Relaxed structures from a DFT study of an O vacancy near the interface of Al2O3 on In0.5Ga0.5As(110)

They can include metastable forms and reference structures, such as a clean host or a free molecule. Learned potentials proposed many of the starting structures, and made any amorphous part.

A periodic cell (Al60As54Ga30H4In24O89, charge +1, net moment 1 μB), relaxed in r2SCAN:
261
Lattice="11.849 0 0 0 12.4576 0 0.4713 -0.3127 30.4117" pbc="T T T"
Ga 3.213 10.386 0.103
As 2.127 4.523 0.282
As 1.777 8.188 0.269
As 7.517 8.332 0.294
As 2.016 0.348 0.425
As 7.731 4.091 0.428
Ga 3.435 2.447 0.465
Ga 9.106 1.905 0.635
Ga 8.894 6.33 0.691
Ga 3.588 6.471 0.722
As 7.762 12.307 0.828
Ga 9.077 10.157 0.873
H 8.545 12.393 2.128
In 0.402 4.275 2.335
In 0.362 0.136 2.481
As 10.597 2.19 2.546
As 10.493 6.236 2.54
In 0.322 8.258 2.474
As 4.406 10.387 2.459
As 4.613 2.25 2.606
In 6.297 4.23 2.645
As 10.681 10.415 2.65
In 6.147 8.48 2.696
In 5.912 0.007 2.762
As 4.731 6.317 2.814
As 1.867 0.043 4.609
As 1.813 4.22 4.569
As 1.839 8.31 4.607
As 7.866 8.387 4.627
Ga 3.197 10.393 4.629
As 7.743 0.057 4.672
Ga 9.161 2.126 4.653
Ga 3.177 2.16 4.66
As 7.827 4.201 4.716
Ga 3.221 6.264 4.748
Ga 9.179 6.264 4.678
Ga 9.194 10.477 4.69
In 0.271 0.05 6.707
As 4.548 2.113 6.721
As 10.495 2.094 6.72
In 0.225 4.181 6.681
As 10.498 6.265 6.742
In 0.235 8.34 6.696
In 6.185 8.341 6.698
As 4.568 10.404 6.678
As 10.518 10.44 6.737
In 6.154 0.038 6.78
In 6.159 4.175 6.767
As 4.58 6.261 6.77
As 1.835 0.019 8.783
As 7.742 0.025 8.838
Ga 3.172 2.107 8.816
Ga 9.113 2.092 8.813
As 1.804 4.174 8.768
As 7.752 4.162 8.829
Ga 3.169 6.25 8.802
Ga 9.111 6.242 8.823
As 1.812 8.328 8.768
As 7.763 8.323 8.775
Ga 3.19 10.393 8.751
Ga 9.108 10.413 8.786
As 4.539 6.217 10.827
In 6.131 8.288 10.845
As 4.563 10.378 10.775
As 10.445 10.392 10.834
In 0.207 0.01 10.858
In 6.11 0.025 10.912
As 4.514 2.087 10.895
As 10.447 2.08 10.886
In 0.209 4.141 10.875
In 6.134 4.144 10.912
As 10.464 6.223 10.889
In 0.201 8.315 10.859
Ga 3.21 10.362 12.834
Ga 8.977 10.394 12.836
As 1.816 -0.047 12.915
As 1.818 4.127 12.937
Ga 3.164 6.207 12.87
As 1.818 8.296 12.902
As 7.688 8.268 12.932
As 7.657 0.029 13
Ga 3.167 2.044 13.009
Ga 9.045 2.069 12.969
As 7.682 4.152 13.015
Ga 9.071 6.213 12.967
As 10.302 10.316 14.846
As 4.636 10.418 14.82
In 11.893 -0.091 14.855
In 11.996 8.365 14.944
As 10.484 2.061 14.978
In 12.074 4.109 15.02
As 4.426 6.183 14.963
As 10.49 6.201 15.005
In 6.041 8.234 15
As 4.487 2.027 15.142
In 6.047 4.106 15.115
In 6.26 0.028 15.279
Ga 2.636 6.446 16.657
Ga 3.119 10.367 16.711
As 1.655 -0.081 16.885
Ga 8.891 10.274 16.877
Ga 2.814 2.045 17.01
As 7.937 3.841 16.972
Ga 9.037 6.028 17.001
As 7.574 8.062 17.128
As 1.481 8.534 17.121
Ga 9.607 1.76 17.316
As 1.514 4.261 17.292
As 7.796 -0.016 17.416
H 4.122 10.548 17.925
H 7.141 4.025 18.247
O 10.269 9.985 18.246
O 3.581 6.572 18.304
O 10.835 2.826 18.438
O 9.956 5.535 18.84
O 3.364 1.415 18.904
O 10.416 0.492 18.996
Al 11.33 4.443 19.116
O 4.96 3.992 19.152
Al 10.904 11.337 19.182
Al 2.047 0.12 19.272
Al 3.77 5.218 19.383
O 5.12 8.944 19.524
Al 3.811 7.776 19.562
Al 6.984 8.38 19.582
Al 9.665 9.066 19.659
O 7.969 9.826 19.67
O 0.727 11.178 19.666
O 8.698 7.609 19.825
Al 11.111 1.819 19.955
Al 3.968 2.634 20.012
O 6.187 11.525 20.071
O 1.043 1.355 20.248
O 2.732 4.04 20.222
Al 8.954 5.982 20.238
O 3.14 11.199 20.192
O 0.636 5.629 20.328
O 2.23 8.306 20.288
Al 4.795 10.529 20.262
Al 6.203 3.947 20.428
O 5.859 2.237 20.486
O 7.311 5.315 20.529
O 4.484 6.437 20.509
Al 1.798 10.057 20.456
O 11.206 8.513 20.562
O 10.851 3.569 20.738
O 9.991 10.721 20.721
Al 6.211 0.606 20.816
Al 0.696 7.349 20.795
Al 8.025 11.142 20.764
O 7.948 0.462 21.129
O 6.67 7.868 21.366
Al 1.611 4.594 21.479
Al 5.888 6.262 21.603
O 10.57 1.163 21.673
O 3.464 2.103 21.691
Al 1.763 1.774 21.795
O 5.41 4.454 21.946
O 9.768 5.878 21.862
Al 11.097 9.897 21.914
O 4.97 10.066 22.037
O 5.119 0.358 22.136
O 1.077 9.912 22.058
Al 8.916 1.361 22.233
Al 10.121 4.139 22.252
O 7.702 10.415 22.404
O 1.078 3.201 22.537
Al 6.424 9.151 22.535
O 8.633 3.094 22.61
O 2.598 5.46 22.638
O 0.493 7.044 22.572
O 1.292 0.48 22.904
Al 11.374 0.371 23.029
Al 4.724 1.954 23.011
Al 10.586 7.086 22.991
O 10.363 8.819 23.134
O 5.137 6.574 23.16
O 10.917 11.195 23.242
Al 4.706 11.45 23.166
Al 4.242 5.013 23.336
Al 1.938 9.721 23.605
O 8.814 0.391 23.718
O 3.057 11.089 23.729
O 10.985 4.244 23.76
Al 1.853 6.612 23.828
O 2.817 8.205 23.778
O 6.36 1.941 23.894
Al 7.868 11.321 23.957
Al 7.502 3.278 24.106
O 4.158 3.401 24.05
O 6.071 8.678 24.195
O 6.152 11.608 24.198
Al 0.378 2.891 24.328
Al 2.321 0.284 24.378
O 4.055 0.855 24.36
O 11.055 1.473 24.374
Al 4.414 7.627 24.374
Al 10.681 9.974 24.534
O 10.009 6.665 24.594
O 6.836 4.719 24.689
O 0.657 9.715 24.803
O 3.527 6.031 24.881
O 1.915 2.017 24.978
O 8.835 10.215 24.952
O 0.823 6.189 25.13
Al 5.894 0.647 25.213
Al 9.416 1.236 25.212
Al 11.21 5.284 25.236
O 8.677 2.848 25.385
Al 3.577 2.567 25.491
O 11.941 3.705 25.922
Al 6.445 8.393 25.9
O 1.782 11.92 25.855
O 7.587 0.366 25.957
Al 9.208 6.95 26.129
O 4.683 8.124 26.14
O 7.439 6.928 26.163
Al 6.693 5.24 26.325
O 4.808 11.338 26.339
O 10.795 10.355 26.354
O 4.999 1.755 26.455
Al 0.726 10.541 26.454
Al 3.604 5.525 26.566
O 2.906 3.846 26.683
O 10.124 5.572 26.734
Al 8.975 10.049 26.738
Al 3.166 11.335 26.792
O 9.921 1.321 26.909
O 7.098 9.692 26.914
O 5.192 5.342 27.082
O 2.327 9.755 27.083
Al 8.791 2.984 27.177
Al 1.252 3.569 27.203
O 9.45 8.324 27.266
Al 3.539 8.466 27.492
O 7.51 4.201 27.551
Al 5.736 10.585 27.632
Al 7.827 0.246 27.697
O 2.869 6.764 27.707
O 3.229 0.245 27.973
O 8.986 11.38 27.972
Al 4.884 0.983 28.051
O 0.874 2.015 28.07
O 12.271 11.616 28.076
Al 10.96 1.837 28.204
O 0.71 5.004 28.211
O 6.199 -0.282 28.329
O 7.818 1.889 28.288
O 10.208 3.449 28.31
Al 10.786 5.134 28.283
O 4.604 9.523 28.473
Al 1.571 0.433 28.659
Al 10.62 11.43 28.776
Al 6.753 3.193 28.908
Al 9.804 8.163 29.009
Al 1.915 6.045 29.062
O 5.208 2.273 29.252
O 10.388 6.489 29.343
O 10.626 0.691 29.502
O 10.499 9.762 29.49
H 5.088 6.233 29.949

A periodic cell (Al60As54Ga30H4In24O89, charge +2), relaxed in HSE06:
261
Lattice="11.849 0 0 0 12.4576 0 0.4713 -0.3127 30.4117" pbc="T T T"
Ga 3.157 10.274 0.093
As 2.072 0.193 0.347
As 2.112 4.465 0.294
As 1.844 8.116 0.334
As 7.538 8.292 0.266
Ga 3.486 2.396 0.429
As 7.755 4.064 0.416
Ga 9.14 1.899 0.604
Ga 8.928 6.304 0.66
Ga 3.65 6.364 0.735
Ga 9.097 10.12 0.846
As 7.826 12.288 0.836
H 8.619 12.369 2.131
As 4.434 10.328 2.317
In 0.395 0.056 2.441
In 0.412 4.229 2.362
As 10.649 2.127 2.509
As 10.517 6.193 2.516
In 0.317 8.224 2.509
As 4.624 2.208 2.582
In 6.336 4.17 2.636
In 6.175 8.413 2.644
As 10.688 10.373 2.633
In 5.93 12.428 2.688
As 4.774 6.252 2.827
Ga 3.176 10.354 4.544
As 1.875 0.009 4.575
As 7.725 0.013 4.634
Ga 9.188 2.065 4.625
As 1.826 4.183 4.573
As 1.852 8.263 4.604
As 7.861 8.354 4.601
Ga 3.192 2.124 4.654
As 7.859 4.147 4.696
Ga 9.188 6.233 4.656
Ga 9.19 10.442 4.676
Ga 3.242 6.218 4.753
As 4.58 10.374 6.587
In 0.28 0.009 6.692
As 4.565 2.085 6.705
As 10.509 2.052 6.695
In 0.225 4.149 6.681
As 10.506 6.238 6.719
In 0.237 8.314 6.696
In 6.191 8.312 6.684
As 10.521 10.41 6.718
In 6.159 0.007 6.76
In 6.182 4.14 6.751
As 4.605 6.225 6.765
Ga 3.197 10.371 8.699
As 1.842 -0.005 8.759
As 7.738 0.001 8.816
Ga 3.177 2.088 8.806
Ga 9.118 2.064 8.798
As 7.76 4.138 8.812
As 1.802 4.151 8.759
Ga 3.176 6.224 8.797
Ga 9.115 6.224 8.81
As 1.82 8.306 8.751
As 7.76 8.304 8.759
Ga 9.111 10.392 8.781
As 4.569 10.366 10.734
In 0.216 -0.008 10.848
As 4.549 6.204 10.818
In 0.207 8.304 10.848
In 6.134 8.278 10.838
As 10.455 10.378 10.824
In 6.111 0.012 10.899
As 4.519 2.073 10.882
As 10.461 2.061 10.865
In 0.21 4.128 10.872
In 6.136 4.129 10.895
As 10.474 6.213 10.871
Ga 3.212 10.36 12.811
Ga 8.98 10.39 12.834
As 1.811 -0.051 12.908
As 1.815 4.126 12.932
Ga 3.167 6.205 12.866
As 1.818 8.294 12.887
As 7.685 8.264 12.925
As 7.655 0.023 12.984
Ga 3.164 2.04 13.004
Ga 9.049 2.061 12.951
As 7.684 4.144 12.987
Ga 9.071 6.21 12.954
As 10.307 10.321 14.848
As 4.646 10.421 14.798
In 11.895 -0.088 14.864
In 11.994 8.366 14.928
As 10.492 2.067 14.96
In 12.069 4.122 15.016
As 4.435 6.185 14.958
As 10.485 6.209 14.996
In 6.046 8.239 15.002
As 4.491 2.03 15.131
In 6.048 4.106 15.081
In 6.262 0.032 15.267
Ga 2.639 6.45 16.658
Ga 3.123 10.357 16.694
As 1.675 -0.08 16.875
As 7.918 3.873 16.948
Ga 8.895 10.295 16.888
Ga 2.813 2.057 17.008
Ga 9.022 6.058 17
As 7.567 8.096 17.143
As 1.474 8.537 17.101
Ga 9.572 1.808 17.282
As 1.502 4.268 17.292
As 7.793 0.009 17.408
H 4.123 10.518 17.917
H 7.099 4.033 18.21
O 3.573 6.591 18.313
O 10.252 10.001 18.273
O 10.797 2.838 18.433
O 9.933 5.55 18.846
O 3.347 1.438 18.907
O 10.401 0.499 19.014
Al 11.304 4.451 19.109
O 4.947 4.012 19.171
Al 10.886 11.351 19.208
Al 2.032 0.136 19.268
Al 3.761 5.244 19.395
Al 3.791 7.803 19.564
Al 6.965 8.407 19.607
O 5.103 8.968 19.557
Al 9.641 9.089 19.682
O 7.949 9.849 19.7
O 0.713 11.194 19.674
O 8.675 7.632 19.841
Al 11.096 1.829 19.943
Al 3.945 2.66 20.014
O 6.167 11.55 20.101
O 1.027 1.37 20.246
O 2.722 4.071 20.233
Al 8.933 6.002 20.241
O 3.126 11.212 20.196
O 0.626 5.655 20.343
O 2.207 8.329 20.289
Al 4.779 10.551 20.298
O 5.838 2.271 20.528
Al 6.176 3.982 20.454
O 7.29 5.34 20.542
O 4.465 6.467 20.517
Al 1.781 10.077 20.462
O 11.184 8.53 20.588
O 10.854 3.582 20.73
O 9.971 10.732 20.748
Al 6.196 0.635 20.834
Al 0.68 7.372 20.803
Al 7.997 11.16 20.795
O 7.93 0.482 21.146
O 6.652 7.9 21.398
Al 1.601 4.623 21.486
Al 5.861 6.3 21.618
O 10.559 1.186 21.678
O 3.44 2.119 21.686
Al 1.74 1.795 21.788
O 9.762 5.893 21.858
Al 11.085 9.909 21.931
O 5.391 4.5 21.967
O 1.067 9.933 22.07
O 4.949 10.101 22.078
O 5.111 0.388 22.161
Al 8.91 1.384 22.233
Al 10.131 4.159 22.239
O 7.662 10.442 22.443
O 1.073 3.224 22.541
O 8.641 3.12 22.608
O 0.479 7.076 22.582
Al 6.391 9.171 22.574
O 2.576 5.488 22.661
O 1.274 0.512 22.912
Al 11.359 0.389 23.029
Al 4.703 1.996 22.99
Al 10.572 7.108 22.986
O 5.107 6.619 23.177
O 10.344 8.839 23.157
Al 4.692 11.492 23.201
Al 4.222 5.054 23.346
O 10.905 11.214 23.261
Al 1.921 9.751 23.619
O 8.801 0.413 23.721
O 10.985 4.262 23.752
Al 1.83 6.649 23.835
O 2.799 8.237 23.823
O 3.038 11.125 23.75
O 6.36 2.009 23.863
O 4.145 3.432 24.046
Al 7.845 11.352 23.986
Al 7.523 3.33 24.091
O 6.029 8.705 24.245
O 6.129 11.667 24.248
Al 12.217 2.91 24.314
Al 2.301 0.311 24.383
O 4.037 0.903 24.363
O 11.045 1.496 24.369
Al 4.393 7.656 24.416
Al 10.656 9.993 24.546
O 9.995 6.669 24.584
O 6.848 4.75 24.703
O 0.636 9.733 24.816
O 3.529 6.06 24.909
O 1.897 2.034 24.998
O 8.797 10.235 24.983
O 0.812 6.215 25.138
Al 5.956 0.766 25.16
Al 9.414 1.265 25.2
Al 11.206 5.303 25.222
O 8.673 2.871 25.382
Al 3.571 2.572 25.468
O 7.597 0.412 25.944
O 11.939 3.724 25.913
Al 6.427 8.406 25.942
O 1.756 11.923 25.857
Al 9.196 6.95 26.114
O 7.428 6.941 26.175
O 4.672 8.144 26.23
Al 6.692 5.249 26.338
O 5.019 1.752 26.434
O 10.769 10.355 26.368
O 4.75 11.125 26.388
Al 0.697 10.543 26.459
Al 3.616 5.533 26.579
O 2.92 3.849 26.682
O 10.123 5.582 26.722
Al 8.953 10.041 26.759
Al 3.129 11.318 26.773
O 9.919 1.336 26.896
O 7.072 9.666 27.008
O 5.198 5.344 27.104
O 2.287 9.756 27.135
Al 8.789 2.982 27.172
Al 1.262 3.562 27.174
O 9.443 8.317 27.255
Al 3.501 8.481 27.548
O 7.506 4.194 27.555
Al 7.805 0.246 27.678
O 2.871 6.763 27.736
Al 5.694 10.547 27.714
O 3.231 0.257 27.924
Al 4.883 0.984 28.02
O 8.964 11.39 27.971
O 0.879 2.014 28.061
O 12.251 11.621 28.059
Al 10.964 1.844 28.181
O 0.726 4.987 28.211
O 6.173 -0.288 28.309
O 7.814 1.88 28.282
O 10.21 3.452 28.298
Al 10.803 5.13 28.253
Al 1.569 0.421 28.605
O 4.512 9.556 28.69
Al 10.603 11.433 28.752
Al 6.762 3.186 28.902
Al 9.82 8.147 28.982
Al 1.937 6.004 29.065
O 5.21 2.261 29.235
O 10.421 6.482 29.326
O 10.636 0.697 29.479
O 10.494 9.756 29.46
H 5.114 6.128 29.929

A periodic cell (Al60As54Ga30H4In24O89, charge +1, net moment 1 μB), relaxed in HSE06:
261
Lattice="11.849 0 0 0 12.4576 0 0.4713 -0.3127 30.4117" pbc="T T T"
As 1.854 4.306 0.083
As 1.671 8.34 0.088
As 7.538 8.315 0.26
Ga 3.239 6.379 0.424
As 1.98 0.294 0.491
As 7.745 4.089 0.454
Ga 3.38 2.5 0.583
Ga 9.106 1.914 0.654
Ga 8.92 6.33 0.708
Ga 2.845 10.384 0.654
Ga 9.07 10.132 0.875
As 7.787 12.303 0.85
H 8.606 12.376 2.131
In 0.428 4.204 2.298
In 0.372 8.276 2.385
In 0.281 0.097 2.533
As 10.557 6.223 2.526
As 4.456 10.388 2.529
As 10.574 2.178 2.58
In 6.233 4.266 2.62
As 4.526 6.25 2.561
In 6.068 8.328 2.575
As 4.62 2.229 2.657
As 10.647 10.367 2.677
In 5.945 0.027 2.751
As 1.836 0.032 4.626
Ga 9.117 2.115 4.649
As 1.789 4.204 4.564
Ga 9.182 6.267 4.631
As 1.813 8.286 4.581
As 7.779 8.342 4.556
As 7.717 0.034 4.686
Ga 3.156 2.15 4.687
As 7.796 4.213 4.675
Ga 3.221 6.243 4.657
Ga 3.144 10.372 4.656
Ga 9.132 10.428 4.675
In 0.222 0.028 6.706
As 4.543 2.106 6.736
As 10.47 2.09 6.71
In 0.207 4.173 6.667
In 6.154 4.173 6.741
As 4.562 6.243 6.711
As 10.477 6.256 6.72
In 0.217 8.323 6.671
In 6.165 8.313 6.668
As 4.56 10.388 6.672
As 10.48 10.407 6.721
In 6.132 0.027 6.786
As 1.792 8.317 8.748
Ga 3.17 10.384 8.739
As 1.806 0.008 8.774
As 7.726 0.013 8.837
Ga 3.155 2.098 8.818
Ga 9.098 2.084 8.804
As 1.781 4.164 8.76
As 7.734 4.155 8.812
Ga 3.154 6.239 8.762
Ga 9.098 6.236 8.806
As 7.736 8.311 8.755
Ga 9.091 10.396 8.782
As 4.53 6.213 10.799
In 0.196 8.308 10.846
In 6.12 8.282 10.832
As 4.555 10.373 10.766
As 10.44 10.382 10.832
In 0.199 -0.001 10.859
In 6.102 0.018 10.912
As 4.506 2.078 10.898
As 10.448 2.074 10.874
In 0.203 4.138 10.872
In 6.12 4.14 10.89
As 10.46 6.219 10.876
Ga 3.21 10.363 12.833
Ga 8.976 10.388 12.84
As 1.804 -0.05 12.921
Ga 9.043 2.068 12.949
As 1.813 4.127 12.937
Ga 3.162 6.208 12.854
As 1.812 8.296 12.892
As 7.676 8.264 12.925
As 7.652 0.026 13.001
Ga 3.163 2.038 13.014
As 7.673 4.149 12.99
Ga 9.068 6.213 12.955
As 4.653 10.422 14.819
In 11.893 -0.089 14.871
In 12.012 8.366 14.943
As 10.315 10.313 14.853
As 10.495 2.071 14.957
In 12.078 4.121 15.021
As 4.426 6.182 14.957
As 10.495 6.209 14.999
In 6.045 8.233 15.002
In 6.04 4.104 15.078
As 4.491 2.022 15.151
In 6.277 0.029 15.288
Ga 2.644 6.444 16.67
Ga 3.137 10.361 16.712
As 1.67 -0.088 16.891
As 7.916 3.871 16.947
Ga 8.925 10.274 16.9
Ga 2.821 2.043 17.029
Ga 9.04 6.047 16.996
As 7.585 8.081 17.133
As 1.492 8.536 17.125
Ga 9.566 1.82 17.262
As 1.5 4.257 17.312
As 7.826 -0.003 17.425
H 4.136 10.546 17.939
H 7.11 4.026 18.218
O 3.586 6.564 18.321
O 10.291 9.954 18.28
O 10.793 2.795 18.446
O 3.365 1.418 18.92
O 9.951 5.518 18.85
O 10.426 0.448 19.047
Al 11.307 4.408 19.108
O 4.955 3.991 19.171
Al 10.928 11.309 19.209
Al 2.054 0.108 19.279
Al 3.764 5.215 19.404
O 5.126 8.941 19.53
Al 3.814 7.776 19.569
Al 6.995 8.381 19.585
Al 9.678 9.054 19.698
O 7.984 9.821 19.693
O 0.749 11.151 19.686
O 8.706 7.602 19.832
Al 11.11 1.787 19.959
Al 3.974 2.631 20.033
O 6.207 11.533 20.074
Al 8.957 5.975 20.245
O 3.157 11.192 20.203
O 1.05 1.336 20.26
O 2.738 4.038 20.252
O 2.241 8.296 20.322
Al 4.815 10.533 20.26
Al 6.198 3.954 20.441
O 0.656 5.645 20.405
O 5.874 2.244 20.495
O 7.314 5.311 20.538
O 4.473 6.439 20.526
Al 1.824 10.048 20.48
O 11.206 8.467 20.645
O 10.867 3.564 20.737
O 10.013 10.687 20.745
Al 6.233 0.613 20.82
Al 8.042 11.148 20.771
Al 0.728 7.345 20.886
O 7.966 0.465 21.146
O 6.673 7.867 21.366
Al 1.614 4.58 21.506
Al 5.884 6.269 21.608
O 10.58 1.176 21.696
O 3.479 2.094 21.709
Al 1.781 1.755 21.798
O 9.773 5.877 21.875
Al 11.116 9.886 21.947
O 5.409 4.468 21.953
O 4.989 10.073 22.035
O 5.141 0.361 22.135
O 1.099 9.882 22.081
Al 8.928 1.367 22.254
Al 10.145 4.137 22.252
O 7.725 10.424 22.409
O 1.09 3.176 22.541
Al 6.448 9.167 22.523
O 8.662 3.099 22.643
O 2.57 5.434 22.707
O 0.511 7.026 22.695
O 1.303 0.479 22.924
Al 11.384 0.379 23.045
Al 4.751 1.942 23.031
Al 10.58 7.096 22.992
O 5.131 6.571 23.169
O 10.378 8.823 23.179
Al 4.727 11.458 23.164
Al 4.251 5.006 23.344
O 10.95 11.196 23.251
Al 1.957 9.73 23.633
O 8.842 0.392 23.733
O 11.052 4.279 23.74
O 3.079 11.089 23.732
O 2.828 8.206 23.833
O 6.376 1.926 23.917
Al 1.9 6.617 23.9
Al 7.885 11.329 23.966
Al 7.505 3.263 24.14
O 4.186 3.398 24.057
O 6.12 8.667 24.169
O 6.17 11.592 24.194
Al 0.428 2.863 24.319
Al 2.351 0.287 24.388
O 4.083 0.839 24.36
O 11.07 1.484 24.387
Al 4.454 7.64 24.386
O 10.08 6.651 24.616
Al 10.704 10 24.559
O 6.851 4.71 24.721
O 0.679 9.729 24.828
O 3.526 6.025 24.889
O 1.959 2.019 24.97
O 8.863 10.233 24.958
Al 9.421 1.24 25.228
Al 11.17 5.232 25.246
Al 5.858 0.589 25.268
O 8.704 2.859 25.404
O 0.84 6.29 25.368
Al 3.602 2.584 25.506
O 12.022 3.722 25.877
Al 6.498 8.429 25.882
O 1.825 11.955 25.879
O 7.598 0.368 25.966
O 7.479 6.951 26.136
Al 9.237 6.968 26.135
O 4.748 8.183 26.112
Al 6.733 5.264 26.345
O 4.864 11.485 26.337
O 10.819 10.398 26.358
O 4.989 1.779 26.474
Al 0.759 10.576 26.476
Al 3.67 5.545 26.593
O 2.937 3.883 26.676
O 10.079 5.532 26.725
Al 9 10.077 26.745
Al 3.218 11.384 26.827
O 9.928 1.32 26.92
O 7.127 9.736 26.893
O 2.369 9.814 27.044
O 5.247 5.453 27.111
Al 1.053 6.747 27.133
Al 8.802 2.993 27.197
Al 1.288 3.6 27.241
O 9.466 8.344 27.257
O 2.789 6.937 27.375
Al 3.601 8.565 27.457
O 7.516 4.204 27.571
Al 5.777 10.647 27.622
Al 7.861 0.269 27.704
O 3.257 0.262 28.038
O 0.667 5.159 27.954
O 9.01 11.395 27.985
Al 4.91 1.022 28.087
O 0.885 2.011 28.05
O 0.44 11.629 28.088
Al 10.978 1.826 28.209
O 6.239 -0.24 28.347
O 7.853 1.904 28.308
O 10.243 3.443 28.312
Al 10.775 5.131 28.292
O 4.616 9.636 28.41
Al 1.587 0.435 28.68
Al 10.639 11.437 28.792
Al 6.776 3.192 28.945
Al 9.904 8.161 28.982
O 5.237 2.3 29.28
O 10.35 6.457 29.353
O 10.648 0.696 29.517
O 10.51 9.775 29.504
H 4.846 6.108 29.748
